LiZnF3 (lithium zinc fluoride) (space group #161) by r2SCAN, harmonic -> 1D u_rms(F) at 298 K (r2SCAN) 0.102 Å